| crystal | symmetry | case | functional | remark | theoretical VBM–CBM gap [eV] | experiment |
|---|---|---|---|---|---|---|
| ordered Hf<sub>0.5</sub>Zr<sub>0.5</sub>Mn<sub>2</sub> | F-43m | uniaxial [110] strain of +0.5% | HSE06 | - | 0.00 | - |
| Ca<sub>2</sub>Au<sub>2</sub>AsP | P3m1 | - | r2SCAN | doubtful | 0.00 | - |
| Nb<sub>2</sub>Ni<sub>3</sub>Co | R-3m | P = 7.5 GPa | HSE06 | - | 0.00 | - |
| GeSi3 | P-4m2 | at 6 GPa | HSE03 | - | 0.67 | - |
| SbNO | P-4 | - | AM05 | - | 0.99 | - |
| B1 burnt lime | - | - | PBEsol+D3(BJ) | - | 3.83 | band gap 7.0 eV (NaCl type, approximate value) |
| MoPt<sub>2</sub> | Immm | uniaxial [100] strain of -0.5% | r2SCAN | - | 0.00 | - |
| TaCu<sub>2</sub>Al | P4/mmm | - | LDA | - | 0.00 | - |